{"formula": "SiH2(ads) on clean Mo(110)", "case": "intact molecule, surface coverage 0.89 nm^-2", "xc": "r²SCAN+rVV10", "remark": "at best metastable, as a reacted form is lower in r2SCAN+rVV10", "surface distortion energy [eV]": 0.13, "E_def(adsorbate) [eV]": 0.21, "interaction energy between the distorted adsorbate and distorted surface [eV]": -5.18, "nonlocal vdW term of the adsorption energy [eV]": -0.23, "change in zero-point energy upon adsorption [eV]": 0.10, "highest harmonic vibrational frequency of the adsorbate [cm^-1]": 2175}
{"formula": "AlMe3 adsorbed on Si(100)-(2×1), with one OH and one H on each dimer, and every OH on the same side of the row", "case": "coverage 0.85 per nm², intact", "xc": "r²SCAN+rVV10", "remark": "at best metastable, as a reacted form is lower in r2SCAN+rVV10", "surface distortion energy [eV]": 0.16, "E_def(adsorbate) [eV]": 0.29, "interaction energy between the distorted adsorbate and distorted surface [eV]": -1.75, "nonlocal vdW term of the adsorption energy [eV]": -0.32}
{"formula": "FeCp2 adsorbed on hydroxylated α-Al2O3(0001), with 15.3 bridging OH per nm²", "case": "intact molecule, surface coverage 0.73 nm^-2", "xc": "r²SCAN+rVV10", "surface distortion energy [eV]": 0.02, "E_def(adsorbate) [eV]": 0.02, "interaction energy between the distorted adsorbate and distorted surface [eV]": -0.76, "nonlocal vdW term of the adsorption energy [eV]": -0.42}
{"formula": "GaEt3 adsorbed on fluorinated monoclinic HfO2(001), with 7.6 bridging F per nm²", "case": "intact molecule, surface coverage 0.95 nm^-2", "xc": "r²SCAN+rVV10", "remark": "one of several forms of this termination; the surface is metastable, as it has a lower form", "surface distortion energy [eV]": 0.34, "E_def(adsorbate) [eV]": 0.59, "interaction energy between the distorted adsorbate and distorted surface [eV]": -2.35, "nonlocal vdW term of the adsorption energy [eV]": -0.67}
{"formula": "CO2 adsorbed on Cl-terminated Ge(100)-(2×1) with one Cl per dimer atom", "case": "intact molecule, surface coverage 0.78 nm^-2", "xc": "r²SCAN+rVV10", "surface distortion energy [eV]": 0.08, "E_def(adsorbate) [eV]": 0.00, "interaction energy between the distorted adsorbate and distorted surface [eV]": -0.41, "nonlocal vdW term of the adsorption energy [eV]": -0.21, "change in zero-point energy upon adsorption [eV]": 0.03, "highest harmonic vibrational frequency of the adsorbate [cm^-1]": 2405}
{"formula": "SiCl4 adsorbed on GaN(0001), with three F for every four top Ga atoms", "case": "coverage 0.95 per nm², intact", "xc": "r²SCAN+rVV10", "remark": "partly dissociated, with a bond stretched by over 18%; the slab has an unscreened polarization field; at best metastable, as a reacted form is lower in r2SCAN+rVV10; a bond of the surface opens", "surface distortion energy [eV]": 2.91, "E_def(adsorbate) [eV]": 3.00, "interaction energy between the distorted adsorbate and distorted surface [eV]": -7.04, "nonlocal vdW term of the adsorption energy [eV]": -0.54, "change in zero-point energy upon adsorption [eV]": 0.04, "highest harmonic vibrational frequency of the adsorbate [cm^-1]": 767}
{"formula": "MoOCl4 adsorbed on the W(110)(2×1)-O surface with O in threefold hollows at 1/2 ML", "case": "intact molecule, surface coverage 0.88 nm^-2", "xc": "r²SCAN+rVV10", "remark": "partly dissociated, with a bond stretched by over 18%; at best metastable, as a reacted form is lower in r2SCAN+rVV10; a bond of the surface opens", "surface distortion energy [eV]": 1.22, "E_def(adsorbate) [eV]": 4.47, "interaction energy between the distorted adsorbate and distorted surface [eV]": -8.62, "nonlocal vdW term of the adsorption energy [eV]": -0.94, "change in zero-point energy upon adsorption [eV]": 0.02, "highest harmonic vibrational frequency of the adsorbate [cm^-1]": 523}
{"formula": "HCHO/NH-terminated TiN(111), NH filling the next N layer", "case": "intact molecule, surface coverage 1.08 nm^-2", "xc": "r²SCAN+rVV10", "remark": "an idealized termination", "surface distortion energy [eV]": 0.02, "E_def(adsorbate) [eV]": 0.00, "interaction energy between the distorted adsorbate and distorted surface [eV]": -0.28, "nonlocal vdW term of the adsorption energy [eV]": -0.13, "change in zero-point energy upon adsorption [eV]": 0.02, "highest harmonic vibrational frequency of the adsorbate [cm^-1]": 2916}
{"formula": "Mo(CO)6 adsorbed on β-Si3N4(0001) with 6.0 OH and 6.0 NH per nm²", "case": "coverage 0.67 per nm², intact", "xc": "r²SCAN+rVV10", "remark": "the surface is metastable, as it has a lower form", "surface distortion energy [eV]": 0.02, "E_def(adsorbate) [eV]": 0.01, "interaction energy between the distorted adsorbate and distorted surface [eV]": -0.68, "nonlocal vdW term of the adsorption energy [eV]": -0.38}
{"formula": "InMe3 adsorbed on hydroxylated bixbyite Y2O3(111), with 3.1 bridging OH per nm²", "case": "coverage 0.52 per nm², intact", "xc": "r²SCAN+rVV10", "surface distortion energy [eV]": 0.24, "E_def(adsorbate) [eV]": 0.37, "interaction energy between the distorted adsorbate and distorted surface [eV]": -2.57, "nonlocal vdW term of the adsorption energy [eV]": -0.44}
{"formula": "AlMeCl2 adsorbed on bare monoclinic ZrO2(-111)", "case": "intact molecule, surface coverage 0.75 nm^-2", "xc": "r²SCAN+rVV10", "surface distortion energy [eV]": 0.79, "E_def(adsorbate) [eV]": 0.90, "interaction energy between the distorted adsorbate and distorted surface [eV]": -5.02, "nonlocal vdW term of the adsorption energy [eV]": -0.40}
{"formula": "Cl* on a-InGaZnO4, OH density 6.9 nm⁻²", "case": "coverage of 0.86 nm⁻²", "xc": "r²SCAN+rVV10", "remark": "one small patch, and a learned potential made the glass; the surface is metastable, as it has a lower form", "surface distortion energy [eV]": 2.58, "interaction energy between the distorted adsorbate and distorted surface [eV]": -4.26, "nonlocal vdW term of the adsorption energy [eV]": -0.32, "change in zero-point energy upon adsorption [eV]": 0.03, "highest harmonic vibrational frequency of the adsorbate [cm^-1]": 340}
{"formula": "WF6(ads) on clean Al(111)", "case": "intact molecule, surface coverage 0.91 nm^-2", "xc": "r²SCAN+rVV10", "remark": "partly dissociated, with a bond stretched by over 18%; at best metastable, as a reacted form is lower in r2SCAN+rVV10", "surface distortion energy [eV]": 0.30, "E_def(adsorbate) [eV]": 5.79, "interaction energy between the distorted adsorbate and distorted surface [eV]": -7.47, "nonlocal vdW term of the adsorption energy [eV]": -0.32}
{"formula": "Hf(OtBu)4 adsorbed on hydroxylated anatase TiO2(001), with 4.7 terminal OH per nm²", "case": "intact molecule, surface coverage 0.39 nm^-2", "xc": "r²SCAN+rVV10", "remark": "the real surface's reconstruction is left out; at best metastable, as a reacted form is lower in r2SCAN+rVV10", "surface distortion energy [eV]": 0.22, "E_def(adsorbate) [eV]": 0.24, "interaction energy between the distorted adsorbate and distorted surface [eV]": -1.90, "nonlocal vdW term of the adsorption energy [eV]": -0.81}
{"formula": "SiH2I2 adsorbed on the hydrogen-terminated Si0.5Ge0.5(100) surface with a (2×1) dimer reconstruction and a single H on each dimer atom", "case": "intact molecule, surface coverage 0.82 nm^-2", "xc": "r²SCAN+rVV10", "remark": "one random arrangement of the alloy", "surface distortion energy [eV]": 0.02, "E_def(adsorbate) [eV]": 0.00, "interaction energy between the distorted adsorbate and distorted surface [eV]": -0.42, "nonlocal vdW term of the adsorption energy [eV]": -0.31, "change in zero-point energy upon adsorption [eV]": 0.01, "highest harmonic vibrational frequency of the adsorbate [cm^-1]": 2256}
{"formula": "Mo(CO)6 adsorbed on OH-terminated 4H-SiC(0001), with one OH on each top Si atom", "case": "intact molecule, surface coverage 1.02 nm^-2", "xc": "r²SCAN+rVV10", "remark": "an idealized termination", "surface distortion energy [eV]": 0.01, "E_def(adsorbate) [eV]": 0.02, "interaction energy between the distorted adsorbate and distorted surface [eV]": -0.44, "nonlocal vdW term of the adsorption energy [eV]": -0.34}
{"formula": "WCl6 on hydroxylated α-quartz SiO2(0001) with 9.7 geminal (Q2) silanols per nm²", "case": "intact molecule, surface coverage 0.70 nm^-2", "xc": "r²SCAN+rVV10", "surface distortion energy [eV]": 0.01, "E_def(adsorbate) [eV]": 0.00, "interaction energy between the distorted adsorbate and distorted surface [eV]": -0.45, "nonlocal vdW term of the adsorption energy [eV]": -0.33}
{"formula": "TMSDMA on the clean Ti(0001) surface", "case": "intact molecule, surface coverage 0.84 nm^-2", "xc": "r²SCAN+rVV10", "remark": "the slab's magnetism is unchecked; the slab's magnetism is probably much exaggerated; at best metastable, as a reacted form is lower in r2SCAN+rVV10", "surface distortion energy [eV]": 0.28, "E_def(adsorbate) [eV]": 0.26, "interaction energy between the distorted adsorbate and distorted surface [eV]": -1.50, "nonlocal vdW term of the adsorption energy [eV]": -0.53}
{"formula": "CO adsorbed on bare CoSi2(111), ending in a Si-Co-Si trilayer", "case": "coverage 0.91 per nm², intact", "xc": "r²SCAN+rVV10", "surface distortion energy [eV]": 0.31, "E_def(adsorbate) [eV]": 0.04, "interaction energy between the distorted adsorbate and distorted surface [eV]": -2.30, "nonlocal vdW term of the adsorption energy [eV]": -0.14, "change in zero-point energy upon adsorption [eV]": 0.08, "highest harmonic vibrational frequency of the adsorbate [cm^-1]": 2021}
{"formula": "AlEt3 adsorbed on fluorinated wurtzite ZnO(10-10), with 11.9 F per nm²", "case": "intact molecule, surface coverage 0.75 nm^-2", "xc": "r²SCAN+rVV10", "remark": "the surface is metastable, as it has a lower form; a bond of the surface opens", "surface distortion energy [eV]": 1.77, "E_def(adsorbate) [eV]": 1.62, "interaction energy between the distorted adsorbate and distorted surface [eV]": -5.29, "nonlocal vdW term of the adsorption energy [eV]": -0.49}
{"formula": "PhSH adsorbed on bare β-Mo2N(001)", "case": "coverage 0.69 per nm², intact", "xc": "r²SCAN+rVV10", "remark": "the surface is metastable, as it has a lower form; at best metastable, as a reacted form is lower in r2SCAN+rVV10", "surface distortion energy [eV]": 0.91, "E_def(adsorbate) [eV]": 1.92, "interaction energy between the distorted adsorbate and distorted surface [eV]": -6.02, "nonlocal vdW term of the adsorption energy [eV]": -0.84}
{"formula": "Hf(OMe)4 adsorbed on bare Cu(111)", "case": "coverage 1.14 per nm², intact", "xc": "r²SCAN+rVV10", "surface distortion energy [eV]": 0.14, "E_def(adsorbate) [eV]": 1.27, "interaction energy between the distorted adsorbate and distorted surface [eV]": -2.80, "nonlocal vdW term of the adsorption energy [eV]": -0.81}
{"formula": "SiH4 on Ru(0001) with every fcc hollow filled by H", "case": "intact molecule, surface coverage 0.99 nm^-2", "xc": "r²SCAN+rVV10", "surface distortion energy [eV]": 0.00, "E_def(adsorbate) [eV]": 0.00, "interaction energy between the distorted adsorbate and distorted surface [eV]": -0.22, "nonlocal vdW term of the adsorption energy [eV]": -0.16, "change in zero-point energy upon adsorption [eV]": 0.02, "highest harmonic vibrational frequency of the adsorbate [cm^-1]": 2234}
{"formula": "OH on clean C54-TiSi2(001)", "case": "intact molecule, surface coverage 0.64 nm^-2", "xc": "r²SCAN+rVV10", "remark": "the thin slab distorts; the surface is metastable, as it has a lower form", "surface distortion energy [eV]": 0.30, "E_def(adsorbate) [eV]": 0.01, "interaction energy between the distorted adsorbate and distorted surface [eV]": -4.68, "nonlocal vdW term of the adsorption energy [eV]": -0.08, "change in zero-point energy upon adsorption [eV]": 0.09, "highest harmonic vibrational frequency of the adsorbate [cm^-1]": 3887}